Simulation summary

According to transition-state theory on RPBE//r2SCAN+rVV10, the etch step (*O)2SiF2 + Cl2(g) → (*O)SiClF2 + *OCl (Cl2 breaking the Si-O back bond) on α-quartz SiO₂(0001) surface with a coverage of 9.7 F per nm² (surface area of 1.44 nm² per cell) (remark: r2SCAN+rVV10 missed its lab check on barriers; a lower path may exist) has a log10 of the rate of crossing the barrier in s⁻¹ (from the gas at 1 Torr, per free site, 25 °C) of -47.4, a log10 of the rate of crossing the barrier in s⁻¹ (from the gas at 1 Torr, per free site, 250 °C) of -26.2 and a log10 of the rate of crossing the barrier in s⁻¹ (from the gas at 1 Torr, per free site, 600 °C) of -14.8. At the transition-state theory on r2SCAN+rVV10 level, the reaction SiCl4(g) → SiCl3* + Cl* (dissociative adsorption; SiCl3 goes to the Ge atom and Cl to the Sn atom) at neighbouring atoms of two dimers in one row (bare Ge and bare Sn) on otherwise H-covered Ge(001)-2×1 (2.56 nm² cell) (remark: this method missed its lab check on barriers; a lower path may exist) shows a log10 of the rate of crossing the barrier in s⁻¹ (from the gas at 1 Torr, per free site, 300 °C) of 0.2, a log10 of the rate of crossing the barrier in s⁻¹ (from the gas at 1 Torr, per free site, 400 °C) of 0.4, a log10 of the rate of crossing the barrier in s⁻¹ (from the gas at 1 Torr, per free site, 500 °C) of 0.6, a log10 of the rate constant of crossing the barrier in s⁻¹ (from the adsorbed state, 300 °C) of 7.6, a log10 of the rate constant of crossing the barrier in s⁻¹ (from the adsorbed state, 400 °C) of 8.2 and a log10 of the rate constant of crossing the barrier in s⁻¹ (from the adsorbed state, 500 °C) of 8.7. At the transition-state theory on rev-vdW-DF2//r2SCAN+rVV10 level, the etch step (*N)GeF3 + HF(g) → *NH + GeF4(g) (HF breaking the last Ge-N back bond; once the site has reacted with 2 HF; Ge in place of the reacting Si atom; the site also has a dative bond to *NH; the site also has a dative bond to *NH2) on β-Si₃N₄(0001) with 6.0 × 10¹⁴ NH₂/cm² and 6.0 × 10¹⁴ NH/cm² (simulation cell of 1.50 nm²) (remark: r2SCAN+rVV10 missed its lab check on barriers; a higher saddle may lie on the way; other bonds change too; the reference surface relaxed to a lower form) shows a log10 of the rate of crossing the barrier in s⁻¹ (from the gas at 1 Torr, per free site, 250 °C) of -5.0, a log10 of the rate of crossing the barrier in s⁻¹ (from the gas at 1 Torr, per free site, 600 °C) of -1.4, a log10 of the rate constant of crossing the barrier in s⁻¹ (from the adsorbed state, 25 °C) of -12.4, a log10 of the rate constant of crossing the barrier in s⁻¹ (from the adsorbed state, 250 °C) of -1.1 and a log10 of the rate constant of crossing the barrier in s⁻¹ (from the adsorbed state, 600 °C) of 5.0. According to transition-state theory on RPBE//r2SCAN+rVV10, the reaction GeH3SiH3(g) + H* → GeH3* + SiH4(g) (exchange with a surface group; the molecule's Ge atom gives one of its own H atoms to the leaving group, and takes the surface's) at a surface Si atom on (111)-oriented Si surface capped with H atoms (in-plane supercell area of 1.15 nm²) (remark: not checked against measurements) has a log10 of the rate of crossing the barrier in s⁻¹ (from the gas at 1 Torr, per free site, 400 °C) of -9.7, a log10 of the rate of crossing the barrier in s⁻¹ (from the gas at 1 Torr, per free site, 600 °C) of -6.7, a log10 of the rate of crossing the barrier in s⁻¹ (from the gas at 1 Torr, per free site, 800 °C) of -4.8 and a log10 of the rate of crossing the barrier in s⁻¹ (from the gas at 1 Torr, per free site, 1000 °C) of -3.5.